Calculated properties

substitutional Mn on the Al sublattice at the Σ3 (112)[1-10] symmetric tilt boundary in L12 Al3Sc, GB solute coverage = 0.61 atoms nm⁻² by r2SCAN + Landauer transport (remark: this method missed its lab check on pure metals' clean boundaries; what a magnetic solute adds depends strongly on the functional; may not be converged) → AR_↑ 3.69 fΩ m², spin-down specific resistance 3.75 fΩ m²